DFT results

Formula, Symmetry, System, Method, Remark, Result
cubic HfW2(110) on top of orthorhombic La2TiO5(001), -, -, r²SCAN+rVV10, this method failed a lab check: work of separation, work of separation 2.58 J/m²
La4Ba3O9, R3, (10-17) face, DFT (r2SCAN), -, surface energy 0.75 J/m²
GaN channel with an amorphous Al0.5P0.5O1.71N0.19 dielectric, -, -, dielectric-dependent PBE0, a learned potential made the glass, calculated insulator gap 8.53 eV
body-centered cubic Nb(110) on top of rhombohedral GaBO3(10-11), -, -, r²SCAN+rVV10, -, shortest distance across 2.15 Å; interface dipole 0.320 eV
Ge/Zn0.5Mg0.5S0.1875Se0.8125 on GaAs(110), -, -, HSE06 with spin–orbit coupling, -, hole barrier from the first layer into the second 1.99 eV; calculated first layer's gap 0.711 eV; calculated second layer's gap 2.99 eV
film of fluorite-type PtIn2(111) on rhombohedral Ba2NF(0001), -, -, r²SCAN+rVV10 with HSE06 band edges, this method failed a lab check: a barrier's change between two metals on one substrate, electron barrier 1.24 eV; hole barrier 0.599 eV
CaCl2O4 (2L), -, -, r²SCAN+rVV10, this method failed a lab check: normal stiffness, normal stiffness 67.7 GPa/nm
hexagonal WSe2(0001) covered by cubic Rb2O(111), -, -, r²SCAN+rVV10 with HSE06 band edges, -, valence offset (film less substrate) 0.359 eV; conduction offset (film less substrate) 1.69 eV
Os2PrSi2, I4/mmm, -, DFT (r2SCAN), -, work of adhesion to Mg(0001) by r2SCAN 1.78 J/m²; wetting ratio with Mg(0001) by r2SCAN 1.453
trigonal Pr2O2S(0001) on top of B1 KI(100), -, -, r²SCAN+rVV10, -, work of separation 0.292 J/m²; shortest distance across 2.97 Å; interface dipole 0.388 eV
Fm-3m MgO(100) on Fd-3m MgAl2O4(100), -, -, r²SCAN+rVV10, -, work of separation 0.350 J/m²; shortest distance across 1.86 Å; interface dipole -0.936 eV
C-type Lu2O3(110) covered by orthorhombic GdAlO3(100), -, -, r²SCAN+rVV10 with HSE06 band edges, 4f levels left out, valence offset (film less substrate) -0.685 eV; conduction offset (film less substrate) 0.436 eV